HSE run on diamond-cubic germanium [Fd-3m, cubic], bismuth-arsenic pair (Bi_Ge–As_Ge), most stable geometry for each charge state finished: lowest principal elastic dipole moment at charge 0 (positive sign: defect expands the lattice) = 5.8 eV, median of the three elastic dipole tensor eigenvalues for the defect with charge 0 (positive when the crystal tends to expand) = 5.8 eV, largest principal value of the elastic dipole tensor in charge state 0 (positive for lattice expansion) = 10.3 eV
r²SCAN run on ferroelectric orthorhombic hafnium dioxide, nitrogen-carbon pair (N_O–C_O), most stable geometry for each charge state (remark: not checked against measurements) finished: P_min (q = +1, EF at VBM), lowest principal value of the elastic dipole tensor Pij (P > 0 for expansion) = -7.5 eV, elastic dipole tensor, middle principal component, q = +1, EF at VBM, positive if the defect expands the lattice = 8.8 eV, elastic dipole tensor, max. principal value (q = +1, EF at VBM, > 0 for expansion) = 19.4 eV
HSE run on wurtzite zinc(II) oxide [P63mc, hexagonal], nitrogen-aluminum pair (N_O–Al_Zn), most stable geometry for each charge state (remark: not checked against measurements) finished: lowest principal elastic dipole moment at charge 0 (positive sign: defect expands the lattice) = -3.4 eV, median of the three elastic dipole tensor eigenvalues for the defect with charge 0 (positive when the crystal tends to expand) = -3.2 eV, largest principal value of the elastic dipole tensor in charge state 0 (positive for lattice expansion) = -3.0 eV